With r²SCAN on r²SCAN+rVV10 geometries, we obtain for a B atom (bonded to 3 H, and to 2 Si of the surface) of intact adsorbed BH3 on clean (100) surface of silicon with p(2×2) ordering of buckled dimers (coverage 0.85 per nm²) (remark: partly dissociated, with a bond stretched by over 18%) a Bader charge of B (ground state) of 0.87 e, a Bader charge of B (with the core hole, counting its charge) of -0.71 e and an adsorbate's gain of Bader electrons with the core hole (which overstates the charge transfer) of 0.80.
Calculations on the reaction O(surface) + Cl2(g) → 2 Cl(surface) + 1/2 O2(g) on initially bare monoclinic ZrO2(-111), after replacing 0.8 O per nm² by 2 Cl each (1.33 nm² cell) with RPBE//r²SCAN+rVV10 (remark: not checked against measurements) yield a mean reaction energy (from zero up to this coverage) of -0.82 eV.
Calculations on near-interfacial V_O in an amorphous Hf$_{0.5}$Zr$_{0.5}$O$_{2}$/SiO$_{2}$ bilayer, both layers amorphous (0.3 Å into the amorphous Hf0.5Zr0.5O2 from interface 1, total charge +1, reaction: H in the O vacancy → the vacancy + H on a nearby anion) with r2SCAN meta-GGA (remark: one path at one site in one model; the end is hardly a minimum; the products have a lower arrangement; not checked against measurements) yield a reverse barrier of 0.03 eV and a reaction energy (final less initial state) of 2.14 eV.
With r²SCAN+rVV10, we obtain for initially adsorbate-free monoclinic HfO$_{2}$(-111) after uptake of 3.1 HF per nm² (1.31 nm² cell) (remark: a rebuilt layer, which a real surface needn't reach) a mean Bader charge before the modification (surface O bonded to 1 H of the added atoms) of -1.28 e, a mean Bader charge after the modification (surface O bonded to 1 H of the added atoms) of -1.31 e, a mean length of the intact back bonds to Hf before the modification (surface O bonded to 1 H of the added atoms) of 2.021 Å and a mean length of the intact back bonds to Hf after the modification (surface O bonded to 1 H of the added atoms) of 2.149 Å.
Calculations on the loss of one H atom from adsorbed CH$_{2}$ to the Mo(321) surface, leaving CH* and H* with harmonic transition-state theory on r²SCAN+rVV10//rev-vdW-DF2 (remark: the same calculation in rev-vdW-DF2 missed its lab check on barriers) yield a log10 of the forward rate constant in s⁻¹ (200 °C) of 9.5, a log10 of the forward rate constant in s⁻¹ (300 °C) of 10.1, a log10 of the forward rate constant in s⁻¹ (400 °C) of 10.5 and a log10 of the backward rate constant in s⁻¹ (300 °C, per site at unit coverages) of 3.4.
With LAK + Boltzmann transport, we obtain for S/CoSi$_{2}$(111), Si-terminated, CaF2-type substrate, one adsorbed S atom per cell (cut with its top layer 0.77 Å above the next (Co) layer, 147 Å² surface cell) (remark: the same calculation in r2SCAN missed its lab check on pure metals) a diffuseness 1 - p of electron scattering (share of drift momentum lost, 0 if specular) of 0.555, an added resistivity times thickness per surface of a thick film of 10.57 μΩ cm nm, a diffuse-scattering cross-section per defect of 37.7 Å² and a rise in resistivity times thickness over the clean surface's, scaled to one defect per nm² of 7.18 μΩ cm nm.
With PBEsol on r²SCAN geometries, we obtain for Zn$_{\mathrm{i}}$ in MoSi$_{2}$ (space group #139) (remark: not checked against measurements; may not be converged with the cell's size) a solution energy (against bulk Zn) of 4.64 eV.
With r2SCAN meta-GGA, we obtain for an O atom (bonded to 2 In and 1 Zn; 1.65 Å from the defect) at interstitial H (charge +1; as a hydroxyl; nearest metals Zn at 2.5 Å, In at 2.7 Å, In at 2.7 Å, In at 2.7 Å and Zn at 2.9 Å) in a-InGaZnO (In:Ga:Zn = 2:1:3) (remark: such values missed their lab check; a learned potential made the glass; includes a lasting rearrangement of the glass) a quadrupole coupling C_Q of ¹⁷O of -3.87 MHz and a field-gradient asymmetry η of 0.89.
With rev-vdW-DF2//r²SCAN+rVV10, we obtain for the reaction SiH3(nBu) → SiH2(nBu)* + H* (SiH3(nBu) = butylsilane) on bare Cu(111) (0.88 nm² cell) (remark: not checked against measurements) a reaction energy (from the separated reactants to the adsorbed products, with the surface annealed) of -0.99 eV.
Calculations on the gas-phase electron–CFClBrI collision process yielding the CFBrI⁺ fragment ion, a neutral Cl atom and 2 free electrons with r²SCAN-D4//ωB97X-D3(BJ) yield a thermochemical threshold energy at 0 K of 10.82 eV.
With r²SCAN+rVV10, we obtain for ZB Al$_{0.67}$Sc$_{0.33}$N containing 50% gallium (cation basis) (stress-free, one quasi-random Ga24Sc16Al8N48 cell) a lattice constant a of 4.593 Å.
Calculations on CH3CCH adsorbed on Sc/Si-terminated ScSi(010) (axes c < a < b) with RPBE//rev-vdW-DF2 (remark: the same calculation in rev-vdW-DF2 missed its lab check on binding energies) yield a harmonic free energy of adsorption at 10 Pa (200 °C) of 0.35 eV, a harmonic free energy of adsorption at 10 Pa (300 °C) of 0.62 eV and a harmonic free energy of adsorption at 10 Pa (400 °C) of 0.89 eV.
With LAK on r²SCAN geometries, we obtain for an O atom (bonded to 2 Ga and 1 Zn; 3.16 Å from the defect) at an O vacancy (charge +2; the missing O was bonded to 3 Ga; nearest metals Ga at 2.0 Å, Ga at 2.2 Å, Ga at 2.4 Å, Zn at 3.1 Å and Ga at 3.1 Å) in amorphous Ga-Zn oxide (Ga:Zn = 2:1) (remark: such values missed their lab check; a learned potential made the glass) a quadrupole coupling C_Q of ¹⁷O of 5.58 MHz.
Calculations on the third intermediate in the aqueous cleavage of the Si-N bond of SiH(NH2)2-NHSiH3 (a cluster model of hydrogen-rich nitride or polysilazane) by HF (3 further explicit waters, etchant at 1 mol/L, associative path; at this point: adduct) with B3LYP-D4/C-PCM yield a Si-N distance (bond to the leaving group) of 1.829 Å.
Calculations on H interstitial near the m-HfO$_{2}$(001)/a-SiO$_{2}$ interface (3.2 Å into the amorphous SiO2 from interface 2, bonded to 1 O at charge +1, bonded to 1 Si at charge -1) with HISS (remark: one site in one model; shallow levels aren't counted; its depth differs with its charge) yield a stable charge with the Fermi level at the VBM of monoclinic HfO2 of 1 e and a stable charge with the Fermi level at the CBM of monoclinic HfO2 of -1 e.
Calculations on 4H-SiC (P63mc) doped with gallium to 1.3×10²¹ cm⁻³ (2.78% of the silicon sites) (periodic array of neutral dopants, site beside 4 C (hexagonal), at the undoped r2SCAN lattice, site symmetry 3m, no spin-orbit coupling) with HSE06 on r²SCAN geometries (remark: this method missed its lab check; another form is close in energy, and other methods may prefer it) yield a calculated change in the band gap (undoped host with as many holes in jellium) of -0.039 eV, an optical effective mass (undoped host with as many holes in jellium) of 0.962 m_e and a unscreened plasma energy (undoped host with as many holes in jellium) of 1.39 eV.
With r²SCAN+rVV10//rev-vdW-DF2, we obtain for the reaction Al(CH3)3* → Al(CH3)2* + CH3* on Al-terminated θ-CuAl2(001) precovered with 1.6 hfac per nm² (1.83 nm² cell, hfac: hexafluoroacetylacetonate) (remark: the same calculation in rev-vdW-DF2 missed its lab check on clean surfaces' barriers; the barrier may be far too high, as the path may not begin at the reactant's lowest pose; the surface itself rearranges; the layer rearranges into a higher form than its reference, and a lower one may exist; the clean surface's cell may differ in width) an energy of the transition state less that on the clean surface, both relative to the gas of 0.10 eV.
Calculations on Ti(cyclo[CCHCHCHCH])(N(CH3)2)3 adsorbed on Si-terminated C49-TiSi2(021) (axes a < c < b) with r²SCAN+rVV10//rev-vdW-DF2 (remark: the same calculation in rev-vdW-DF2 missed its lab check) yield a formation energy (against Ti(s), CH4(g), NH3(g) and H2(g)) of 9.08 eV.
With optB88-vdW//rev-vdW-DF2, we obtain for the reaction Al(CH3CH(CH2)CH3)2F* → Al(CH3CH(CH2)CH3)F* + CH3CH(CH2)CH3* on Al/Co-terminated CoAl(110) (remark: the same calculation in rev-vdW-DF2 missed its lab check; an earlier saddle may be higher; no saddle was found on the path) an energy of the proposed path's top above the adsorbed reactant of 0.10 eV and an energy of the proposed path's top relative to the gas-phase reactant of -2.00 eV.
Calculations on wz-GaN:Zn,Hf with 8.33% Zn and 8.33% Hf as percentages of all cation sites (stress-free, one quasi-random Ga40Zn4Hf4N48 cell, uniform polarization reversal through the layered hexagonal structure) with HSE06 on r²SCAN+rVV10 geometries yield a calculated band gap (at the transition state) of 2.51 eV.
Calculations on tetragonal (P42/nmc) HfO2 with Al on 12.5% of the cation sites and compensating vacancies on 3.12% of the O sites, with the dopants filling adjacent cation planes in turn, normal to the polar phase's c axis (stress-free, Hf28Al4O62 cell) with r²SCAN+rVV10 (remark: this method missed its lab check; the tetragonal cell is distorted, and is tetragonal only on average) yield an energy relative to the polar Pca21 phase of 5.2 meV per formula unit.
Calculations on AlMe2Cl adsorbed on bare Ge(111), with adatoms and rest atoms (2×2) (coverage 0.60 per nm², intact) with ωB97M-V//r²SCAN+rVV10 (remark: the same calculation in r2SCAN+rVV10 missed its lab check; counts from the monomer, though the vapour can be largely dimers) yield an adsorption energy (negative if bound) of -1.17 eV.
Calculations on an O atom (in ClMoO2; bonded to Mo) of the adsorbed product of the step MoO2Cl2 → MoO2Cl* + Cl* on Ru(0001), with a quarter layer of O in hcp hollows (2×2) (coverage 0.99 per nm²) with r²SCAN ΔSCF on r²SCAN+rVV10 geometries (remark: its lab check passed, but had no case like this; the product may have lower forms) yield a core-level O 1s binding energy (from the Fermi level, calibrated to one measured line) of 529.65 eV.
With binary-encounter-Bethe (BEB) theory on Hartree-Fock orbitals with an ωB97M-V threshold, we obtain for gaseous SnCl (name: tin monochloride) (remark: not checked against measurements) an electron energy at the peak of the ionization cross section of 54 eV.